Simulation summary

zirconium orthogermanate (ZrGeO₄) (I4₁/amd); r²SCAN; formation energy from the elements: -2.8 eV/atom
MnFe₂Co (F4̄3m); r²SCAN; formation energy from the elements: 0.0 eV/atom
LiAl₄ (I4/m); r²SCAN; formation energy from the elements: 0.0 eV/atom
Pt₂Ag₄Zn (I4/mmm); r²SCAN; formation energy from the elements: -0.2 eV/atom